DFT results

GGA-PBE gives neutral $\mathrm{V_{Ti}}$ in monoclinic ordered TiSi$_{0.5}$Ge$_{0.5}$ (space group P2/m, No. 10) (cell size N$_{atoms}$ = 24) a mean density of states in a window of roughly ±0.4 eV centred on E$_F$ of 0.702 states/eV per atom.
GGA-PBEsol predicts that neutral $\mathrm{Vac_{V}}$ in hexagonal VMoN$_2$ (space group P$\bar{6}$m2, No. 187) (cell size N$_{atoms}$ = 32) has a mean density of states in a window of roughly ±0.4 eV centred on E$_F$ of 0.481 states/eV per atom.
revPBE predicts that rhombohedral Li$_2$AgIn$_2$ (space group R3m, No. 160) has a mean density of states in a window of roughly ±0.4 eV centred on E$_F$ of 0.224 states/eV per atom.
GGA-PBE predicts that trigonal InPb$_3$Al$_8$ (space group P$\bar{3}$m1, No. 164) has a mean density of states in a window of roughly ±0.4 eV centred on E$_F$ of 0.475 states/eV per atom.
PBE+D3(BJ) gives trigonal Pt$_3$Se$_4$Te$_2$ (space group P3m1, No. 156) a mean density of states in a window of roughly ±0.4 eV centred on E$_F$ of 0.299 states/eV per atom.
PBE+D3(BJ) gives $\mathrm{Cl_{S}}$ (site 3 of 3) in trigonal TiMoS$_3$Se (space group P3m1, No. 156) (1 out of 12) (remark: doubtful) a mean density of states in a window of roughly ±0.4 eV centred on E$_F$ of 0.340 states/eV per atom.
r²SCAN gives a neutral Ti vacancy in TiCrC2 (space group R-3m) (28-atom cell) a mean density of states in a window of roughly ±0.4 eV centred on E$_F$ of 0.462 states/eV per atom.
GGA-PBE predicts that trigonal ordered Ta$_{0.5}$Nb$_{0.5}$C (space group P$\bar{3}$m1, No. 164) has a mean density of states in a window of roughly ±0.4 eV centred on E$_F$ of 0.428 states/eV per atom.
GGA-PBEsol predicts that orthorhombic MnFeNiPt$_5$ (space group Immm, No. 71) has a mean density of states in a window of roughly ±0.4 eV centred on E$_F$ of 0.840 states/eV per atom, a spin polarization near the Fermi level of -13.85 %, a largest atomic spin magnetic moment of 3.592 μ_B and a MnFeNi$_6$–MnFePt$_6$ mixing energy (Fm$\bar{3}$m endmembers as reference) of -11.01 meV atom⁻¹.
r²SCAN+rVV10 predicts that $\mathrm{Fe_{Ni}}$ (next to 1 Ge, 6 Ni and 6 Si) in rhombohedral ordered NiGe$_{0.25}$Si$_{0.75}$ (space group R3, No. 146) (1 out of 16) (remark: doubtful: the average over energy may be far from the value at the Fermi level itself, and can even change the other way) has a mean density of states in a window of roughly ±0.4 eV centred on E$_F$ of 0.378 states/eV per atom.
GGA-PBEsol gives $\mathrm{Al_{Hg}}$ (site 3 of 3) in orthorhombic ordered Sr$_{1.5}$Ca$_{1.5}$Hg$_2$ (space group Amm2, No. 38) (25% Al doping) a mean density of states in a window of roughly ±0.4 eV centred on E$_F$ of 0.916 states/eV per atom.
GFN1-xTB (tight binding) predicts that As substituting for C in CSi3 (space group P-4m2) (12.5% As) has a mean density of states in a window of roughly ±0.4 eV centred on E$_F$ of 0.097 states/eV per atom.